1. MgCdPd3Si [R3m]: WC (remark: doubtful: the cell and its end members may not have kept one structure) formation energy referenced to the R-3m phases of Mg2Pd3Si and Cd2Pd3Si -14.31 meV atom⁻¹